SrMg$_2$Al in P4/mmm
functional: PBEsol
remark: without LO-TO splitting
highest phonon wavenumber at q = 0 (without LO–TO splitting): 223 1/cm